Relaxed structures from a DFT study of Si on Ga's site at the Ga core of the Lomer edge dislocation in GaAs (F-43m)

They can include metastable forms and reference structures, such as a clean host or a free molecule. Learned potentials proposed many of the starting structures, and made any amorphous part.

The defect in the dipole's cell (As280Ga279Si, charge +1), relaxed in r2SCAN:
560
Lattice="19.9079 -20.1493 -2.0116 19.9108 20.1493 1.9971 0 0 16.0337" pbc="T T T"
Ga 19.949 -18.003 -0.007
As 22.042 -16.563 -0.008
As 18.073 -16.512 -0.007
Ga 24.434 -12.283 -0.01
Ga 20.441 -12.25 -0.007
Ga 16.547 -12.145 -0.006
Ga 12.632 -11.981 -0.004
As 26.512 -10.883 -0.01
As 18.532 -10.754 -0.005
As 22.455 -10.813 -0.009
As 10.615 -10.676 -0.002
As 14.639 -10.681 -0.004
Ga 8.633 -6.672 -0.008
Ga 12.604 -6.683 -0.006
Ga 16.496 -6.557 -0.011
Ga 20.374 -6.479 -0.007
Ga 24.382 -6.469 -0.01
Ga 28.471 -6.377 -0.011
Ga 32.584 -6.378 -0.012
As 10.625 -5.362 -0.001
As 6.732 -5.216 -0.008
As 14.494 -5.212 -0.012
As 18.359 -5.04 -0.004
As 22.321 -5.028 -0.008
As 26.359 -4.975 -0.01
As 34.695 -4.975 -0.012
As 30.527 -4.854 -0.011
Ga 9.381 -1.228 0.004
Ga 11.812 -1.193 0.001
Ga 5.545 -0.82 0.001
Ga 15.687 -0.821 0.001
Ga 1.537 -0.742 0
Ga 19.697 -0.743 -0.005
Ga 23.731 -0.699 -0.008
Ga 37.322 -0.699 -0.013
Ga 27.822 -0.621 -0.01
Ga 33.232 -0.621 -0.012
As 19.553 -19.404 1.997
Ga 18.291 -15.096 1.997
Ga 22.257 -15.14 1.996
As 20.327 -13.671 1.997
As 24.346 -13.736 1.995
As 16.476 -13.52 1.999
Ga 18.529 -9.356 1.996
Ga 22.457 -9.368 1.995
Ga 26.502 -9.392 1.994
Ga 30.526 -9.399 1.993
Ga 10.615 -9.331 1.999
Ga 14.629 -9.334 1.999
As 8.61 -8.01 1.999
As 12.626 -8.017 2.001
As 16.574 -7.925 1.996
As 20.472 -7.901 1.997
As 24.465 -7.929 1.995
As 28.513 -7.874 1.994
Ga 10.617 -4.025 2.002
Ga 6.84 -3.859 2
Ga 14.388 -3.856 1.999
Ga 18.167 -3.625 1.998
Ga 22.136 -3.597 1.996
Ga 26.225 -3.519 1.994
Ga 34.83 -3.52 1.992
Ga 30.528 -3.361 1.993
As 8.791 -2.511 2.002
As 12.438 -2.506 1.985
As 5.117 -2.212 2.004
As 16.114 -2.213 2.001
As 20.053 -2.148 1.998
As 24.061 -2.117 1.996
As 36.991 -2.118 1.991
As 28.226 -2.023 1.994
As 32.828 -2.024 1.992
Ga 8.181 1.917 2.005
Ga 13.04 1.921 2.006
Ga 4.051 2.101 2.005
Ga 17.179 2.101 1.999
Ga 21.193 2.146 1.997
Ga 25.13 2.205 1.996
Ga 35.923 2.205 1.99
Ga 28.792 2.683 1.994
Ga 32.258 2.68 1.993
As 10.614 3.111 2.002
As 6.239 3.47 2.002
As 14.988 3.466 1.999
As 19.097 3.584 1.997
As 23.069 3.638 1.997
As 26.769 3.934 1.995
As 34.281 3.932 1.992
As 30.526 4.278 1.994
Ga 8.601 7.723 2.002
Ga 12.633 7.722 2
Ga 16.705 7.86 1.995
Ga 20.701 7.898 1.996
Ga 24.595 8.007 1.996
Ga 28.51 8.168 1.995
As 10.617 9.245 2
As 14.63 9.265 1.999
As 18.685 9.331 1.996
As 22.609 9.395 1.996
As 26.503 9.47 1.996
Ga 24.646 13.589 1.992
Ga 16.765 13.679 1.999
Ga 20.772 13.671 1.997
As 18.824 15.122 1.997
As 22.786 15.111 1.996
Ga 19.949 -18.003 4.001
As 22.042 -16.564 4
As 18.072 -16.512 4.001
Ga 24.433 -12.283 4
Ga 20.438 -12.246 4.001
Ga 16.546 -12.143 4.003
Ga 12.631 -11.978 4.004
As 26.511 -10.883 3.998
As 22.454 -10.813 4
As 10.616 -10.671 4.005
As 14.639 -10.678 4.003
As 18.528 -10.749 4.002
Ga 8.633 -6.67 4.005
Ga 12.6 -6.673 4.004
Ga 16.497 -6.559 4.003
Ga 20.372 -6.477 4
Ga 24.381 -6.469 3.999
Ga 28.471 -6.377 3.998
Ga 32.583 -6.378 3.996
As 10.618 -5.358 4.004
As 6.727 -5.22 4.005
As 14.5 -5.217 4.004
As 18.357 -5.037 4.001
As 22.321 -5.028 4
As 26.359 -4.975 3.998
As 34.694 -4.976 3.996
As 30.527 -4.854 3.997
Ga 9.396 -1.23 4.004
Ga 11.831 -1.229 4.005
Ga 5.548 -0.819 4.007
Ga 15.681 -0.816 4.002
Ga 1.537 -0.743 4.008
Ga 19.696 -0.741 4.001
Ga 23.731 -0.699 4
Ga 37.322 -0.699 3.995
Ga 27.822 -0.621 3.998
Ga 33.232 -0.621 3.996
As 7.746 0.533 4.006
As 13.481 0.532 4.003
As 3.674 0.697 4.008
As 17.556 0.697 4.002
As 21.588 0.746 4
As 25.625 0.817 4
As 35.429 0.818 3.994
As 29.281 1.345 3.998
As 31.768 1.343 3.997
Ga 10.615 4.641 4.004
Ga 6.403 4.915 4.006
Ga 14.827 4.913 4.003
Ga 18.884 5.008 4.002
Ga 22.851 5.054 4.001
Ga 26.679 5.306 3.999
Ga 34.372 5.304 3.997
Ga 30.527 5.577 3.998
As 8.581 6.216 4.005
As 12.65 6.216 4.004
As 16.793 6.409 4.003
As 20.813 6.476 4.002
As 24.665 6.632 4
As 28.517 6.837 3.999
As 32.536 6.837 3.998
Ga 14.642 10.755 4.003
Ga 18.684 10.777 4.002
Ga 22.612 10.791 3.999
Ga 26.517 10.82 3.997
As 16.678 12.219 4.003
As 20.669 12.246 4.001
As 24.566 12.221 3.997
As 12.632 12.274 4.004
Ga 22.977 16.523 4.001
Ga 19.01 16.552 4.002
As 21.091 18.002 4.001
As 19.553 -19.404 6.005
Ga 18.292 -15.097 6.005
Ga 22.258 -15.14 6.004
As 20.328 -13.671 6.004
As 24.348 -13.737 6.004
As 16.476 -13.52 6.006
Ga 18.528 -9.356 6.008
Ga 22.457 -9.367 6.004
Ga 26.502 -9.392 6.002
Ga 30.526 -9.399 6.001
Ga 10.615 -9.331 6.01
Ga 14.629 -9.334 6.007
As 8.609 -8.01 6.011
As 12.626 -8.016 6.007
As 16.573 -7.925 6.01
As 20.472 -7.9 6.004
As 24.465 -7.929 6.003
As 28.513 -7.874 6.002
Ga 10.617 -4.024 6.007
Ga 6.84 -3.86 6.01
Ga 14.388 -3.856 6.01
Ga 18.167 -3.625 6.004
Ga 22.136 -3.597 6.004
Ga 26.225 -3.52 6.002
Ga 34.83 -3.52 6
Ga 30.528 -3.361 6.001
As 8.791 -2.512 6.005
As 12.438 -2.506 6.025
As 5.117 -2.212 6.01
As 16.114 -2.213 6.003
As 20.053 -2.148 6.005
As 24.061 -2.117 6.004
As 36.991 -2.118 5.999
As 28.226 -2.023 6.002
As 32.828 -2.024 6
Ga 8.181 1.917 6.007
Ga 13.04 1.921 6
Ga 4.051 2.101 6.011
Ga 17.179 2.101 6.004
Ga 21.192 2.146 6.004
Ga 25.13 2.205 6.004
Ga 35.923 2.205 5.999
Ga 28.792 2.682 6.002
Ga 32.258 2.68 6.001
As 10.614 3.111 6.007
As 6.239 3.47 6.01
As 14.989 3.466 6.008
As 19.097 3.584 6.006
As 23.069 3.637 6.005
As 26.769 3.933 6.003
As 34.281 3.931 6.001
As 30.526 4.278 6.001
Ga 8.601 7.723 6.008
Ga 12.633 7.722 6.007
Ga 16.705 7.86 6.01
Ga 20.703 7.9 6.006
Ga 24.598 8.011 6.004
Ga 28.511 8.172 6.002
As 10.617 9.245 6.009
As 14.63 9.265 6.008
As 18.685 9.331 6.008
As 22.611 9.398 6.004
As 26.506 9.476 6.003
Ga 24.643 13.587 6.003
Ga 16.764 13.679 6.007
Ga 20.771 13.671 6.005
As 18.823 15.121 6.006
As 22.784 15.111 6.005
Ga 19.952 -18.003 8.009
As 22.046 -16.564 8.009
As 18.074 -16.512 8.009
Ga 24.434 -12.283 8.007
Ga 20.441 -12.249 8.009
Ga 16.547 -12.145 8.01
Ga 12.632 -11.981 8.011
As 26.512 -10.883 8.007
As 18.532 -10.754 8.009
As 22.455 -10.813 8.008
As 10.615 -10.676 8.011
As 14.639 -10.681 8.01
Ga 8.633 -6.671 8.018
Ga 12.603 -6.682 8.013
Ga 16.495 -6.557 8.017
Ga 20.373 -6.479 8.008
Ga 24.382 -6.469 8.007
Ga 28.471 -6.377 8.006
Ga 32.583 -6.377 8.005
As 10.625 -5.362 8.009
As 6.732 -5.216 8.018
As 14.493 -5.211 8.021
As 18.358 -5.04 8.007
As 22.32 -5.028 8.008
As 26.359 -4.975 8.007
As 34.695 -4.975 8.005
As 30.527 -4.854 8.006
Ga 9.38 -1.229 8.003
Ga 11.811 -1.192 8.009
Ga 5.545 -0.82 8.012
Ga 15.686 -0.821 8.003
Ga 1.537 -0.743 8.015
Ga 19.697 -0.743 8.008
Ga 23.731 -0.699 8.008
Ga 37.323 -0.699 8.003
Ga 27.822 -0.621 8.007
Ga 33.232 -0.621 8.005
As 7.741 0.537 8.013
As 13.487 0.537 8.006
As 3.674 0.698 8.016
As 17.556 0.697 8.009
As 21.587 0.746 8.009
As 25.624 0.817 8.009
As 35.429 0.817 8.003
As 29.281 1.345 8.006
As 31.768 1.343 8.005
Ga 10.616 4.645 8.004
Ga 6.404 4.912 8.014
Ga 14.818 4.9 8.018
Ga 18.881 5.007 8.011
Ga 22.85 5.054 8.009
Ga 26.679 5.306 8.006
Ga 34.372 5.304 8.004
Ga 30.526 5.577 8.005
As 8.581 6.217 8.013
As 12.649 6.216 8.013
As 16.786 6.402 8.016
As 20.811 6.475 8.01
As 24.664 6.631 8.007
As 28.516 6.836 8.006
As 32.536 6.837 8.004
Ga 14.642 10.757 8.012
Ga 18.685 10.78 8.011
Ga 22.612 10.791 8.01
Ga 26.517 10.82 8.009
As 16.678 12.219 8.012
As 20.67 12.248 8.01
As 24.566 12.221 8.009
As 12.631 12.275 8.012
Ga 22.977 16.523 8.009
Ga 19.01 16.552 8.01
As 21.091 18.002 8.009
As 19.563 -19.404 10.014
Ga 18.293 -15.097 10.014
Ga 22.259 -15.14 10.013
As 20.329 -13.672 10.013
As 24.348 -13.737 10.012
As 16.477 -13.521 10.015
Ga 18.535 -9.363 10.014
Ga 22.459 -9.368 10.012
Ga 26.503 -9.392 10.011
Ga 30.526 -9.398 10.01
Ga 10.614 -9.339 10.016
Ga 14.631 -9.34 10.015
As 8.606 -8.022 10.015
As 12.625 -8.026 10.014
As 16.579 -7.936 10.013
As 20.474 -7.902 10.013
As 24.466 -7.929 10.011
As 28.513 -7.874 10.01
Ga 10.601 -4.055 10.022
Ga 6.837 -3.861 10.027
Ga 14.41 -3.866 10.04
Ga 18.176 -3.635 10.012
Ga 22.137 -3.598 10.013
Ga 26.225 -3.52 10.011
Ga 34.832 -3.52 10.009
Ga 30.528 -3.361 10.01
As 8.803 -2.516 10.009
As 12.429 -2.511 10.042
As 5.122 -2.208 10.021
As 16.122 -2.216 10.007
As 20.053 -2.148 10.013
As 24.061 -2.117 10.012
As 36.994 -2.117 10.008
As 28.226 -2.023 10.011
As 32.83 -2.023 10.009
Ga 8.191 1.917 10.013
Ga 13.002 1.909 10
Ga 4.056 2.101 10.019
Ga 17.171 2.097 10.012
Ga 21.189 2.146 10.012
Ga 25.128 2.205 10.012
Ga 35.924 2.205 10.007
Ga 28.791 2.683 10.01
Ga 32.258 2.68 10.009
As 10.608 3.118 10.013
As 14.969 3.445 10.03
As 6.245 3.468 10.021
As 19.09 3.582 10.015
As 23.066 3.637 10.013
As 26.768 3.933 10.011
As 34.282 3.931 10.009
As 30.526 4.278 10.009
Ga 8.602 7.724 10.017
Ga 12.632 7.724 10.016
Ga 16.706 7.863 10.016
Ga 20.7 7.899 10.014
Ga 24.595 8.007 10.011
Ga 28.51 8.168 10.01
As 10.617 9.246 10.017
As 14.629 9.266 10.016
As 18.685 9.333 10.015
As 22.609 9.395 10.012
As 26.503 9.47 10.01
Ga 24.645 13.589 10.014
Ga 16.765 13.68 10.016
Ga 20.772 13.672 10.014
As 18.824 15.122 10.015
As 22.786 15.112 10.013
Ga 19.952 -18.003 12.018
As 22.046 -16.564 12.016
As 18.075 -16.512 12.017
Ga 20.442 -12.25 12.017
Ga 24.434 -12.283 12.016
Ga 16.548 -12.146 12.019
Ga 12.632 -11.983 12.02
As 26.512 -10.883 12.015
As 18.532 -10.755 12.019
As 22.455 -10.813 12.016
As 10.615 -10.678 12.021
As 14.64 -10.683 12.02
Ga 8.623 -6.691 12.022
Ga 12.6 -6.695 12.02
Ga 16.511 -6.575 12.02
Ga 20.376 -6.481 12.017
Ga 24.383 -6.47 12.016
Ga 28.471 -6.377 12.015
Ga 32.584 -6.377 12.014
As 10.614 -5.385 12.021
As 6.728 -5.228 12.022
As 14.506 -5.244 12.022
As 18.361 -5.042 12.018
As 22.322 -5.029 12.017
As 26.359 -4.975 12.015
As 34.695 -4.975 12.013
As 30.527 -4.854 12.014
Ga 9.42 -1.277 12.018
Si 11.888 -1.32 12.019
Ga 5.572 -0.822 12.023
Ga 15.695 -0.85 12.019
Ga 1.55 -0.743 12.025
Ga 19.691 -0.747 12.018
Ga 23.728 -0.699 12.016
Ga 37.328 -0.698 12.012
Ga 27.82 -0.621 12.015
Ga 33.235 -0.621 12.013
As 7.807 0.527 12.022
As 13.429 0.475 12.019
As 3.697 0.698 12.024
As 17.541 0.697 12.018
As 21.58 0.746 12.017
As 25.621 0.818 12.017
As 35.433 0.818 12.011
As 29.281 1.345 12.015
As 31.768 1.343 12.013
Ga 10.617 4.647 12.021
Ga 6.405 4.914 12.023
Ga 14.821 4.91 12.02
Ga 18.88 5.007 12.018
Ga 22.849 5.053 12.017
Ga 26.678 5.305 12.015
Ga 34.373 5.303 12.013
Ga 30.526 5.576 12.014
As 8.582 6.217 12.022
As 12.649 6.219 12.021
As 16.788 6.406 12.019
As 20.81 6.475 12.018
As 24.663 6.63 12.015
As 28.516 6.835 12.014
As 32.536 6.835 12.013
Ga 14.641 10.757 12.02
Ga 18.685 10.779 12.019
Ga 22.609 10.788 12.017
Ga 26.511 10.812 12.015
As 16.678 12.219 12.02
As 20.669 12.247 12.018
As 24.563 12.216 12.015
As 12.631 12.275 12.021
Ga 22.98 16.522 12.018
Ga 19.013 16.553 12.019
As 21.096 18.003 12.018
As 19.553 -19.403 14.022
Ga 18.293 -15.097 14.022
Ga 22.259 -15.141 14.021
As 20.329 -13.672 14.022
As 24.348 -13.738 14.019
As 16.477 -13.521 14.024
Ga 18.535 -9.363 14.024
Ga 22.459 -9.369 14.021
Ga 26.503 -9.393 14.019
Ga 30.526 -9.399 14.019
Ga 10.614 -9.339 14.026
Ga 14.631 -9.341 14.024
As 8.606 -8.022 14.029
As 12.626 -8.026 14.027
As 16.579 -7.936 14.026
As 20.474 -7.902 14.022
As 24.466 -7.929 14.02
As 28.513 -7.874 14.019
Ga 10.602 -4.055 14.019
Ga 6.838 -3.86 14.017
Ga 14.41 -3.866 14.004
Ga 18.176 -3.635 14.024
Ga 22.137 -3.598 14.021
Ga 26.225 -3.52 14.019
Ga 34.832 -3.52 14.017
Ga 30.529 -3.361 14.018
As 8.805 -2.514 14.03
As 12.43 -2.511 13.999
As 5.122 -2.208 14.027
As 16.123 -2.216 14.031
As 20.052 -2.148 14.023
As 24.061 -2.117 14.021
As 36.994 -2.117 14.016
As 28.226 -2.023 14.019
As 32.83 -2.023 14.017
Ga 8.192 1.917 14.032
Ga 13.002 1.909 14.039
Ga 4.057 2.101 14.03
Ga 17.172 2.097 14.024
Ga 21.188 2.146 14.022
Ga 25.128 2.205 14.021
Ga 35.924 2.205 14.016
Ga 28.791 2.683 14.019
Ga 32.258 2.68 14.018
As 10.608 3.118 14.029
As 14.969 3.445 14.01
As 6.245 3.467 14.025
As 19.09 3.582 14.022
As 23.065 3.637 14.021
As 26.768 3.933 14.019
As 34.282 3.931 14.017
As 30.526 4.278 14.018
Ga 8.602 7.723 14.027
Ga 12.632 7.724 14.026
Ga 16.705 7.863 14.023
Ga 20.7 7.898 14.022
Ga 24.594 8.006 14.02
Ga 28.509 8.167 14.019
As 10.617 9.246 14.026
As 14.629 9.266 14.024
As 18.685 9.332 14.023
As 22.608 9.395 14.02
As 26.503 9.469 14.02
Ga 24.639 13.582 14.02
Ga 16.764 13.68 14.024
Ga 20.771 13.671 14.022
As 18.824 15.122 14.023
As 22.785 15.111 14.021
As 7.741 0.538 16.032
As 13.487 0.537 16.033
As 3.674 0.698 16.033
As 17.557 0.697 16.028
As 21.587 0.746 16.026
As 25.624 0.818 16.025
As 35.429 0.818 16.02
As 29.281 1.346 16.023
As 31.768 1.343 16.022
Ga 10.616 4.645 16.038
Ga 6.405 4.912 16.032
Ga 14.818 4.899 16.022
Ga 18.881 5.006 16.026
Ga 22.849 5.053 16.026
Ga 26.678 5.305 16.024
Ga 34.373 5.303 16.021
Ga 30.526 5.576 16.023
As 8.581 6.217 16.03
As 12.649 6.216 16.028
As 16.786 6.401 16.022
As 20.81 6.474 16.026
As 24.664 6.63 16.024
As 28.516 6.835 16.024
As 32.536 6.835 16.022
Ga 14.641 10.756 16.029
Ga 18.685 10.779 16.027
Ga 22.609 10.788 16.025
Ga 26.512 10.812 16.025
As 16.678 12.219 16.028
As 20.669 12.247 16.026
As 24.563 12.216 16.025
As 12.631 12.275 16.029
Ga 22.98 16.522 16.026
Ga 19.013 16.552 16.027
As 21.096 18.003 16.026
